1. monoclinic hafnia (P2_1/c), Lu–In complex (Lu_Hf–In_Hf), charge -1, spin 1/2, about C1 symmetry, nucleus: Hf with 7 O at 2.05 to 2.21 Å, 2.1 Å from the atom with the most spin: r2SCAN on HSE06 geometries (remark: this charge is never the stable one) ∫(ρ↑ − ρ↓) dV over the atom's Voronoi cell -0.016 electrons
2. 4H-SiC (P63mc), Si on C's site next to vanadium (V, which isn't a vacancy) on Si's site, 4H polytype, charge -1, spin 1, on the quasi-cubic site of C and the quasi-cubic site of Si, about C3v symmetry, nucleus: Si with 4 C at 1.84 to 1.89 Å, 3.18 Å from the atom with the most spin, mean of 6 alike: DD-PBE0 on HSE06 geometries ∫(ρ↑ − ρ↓) dV over the atom's Voronoi cell 0.007 electrons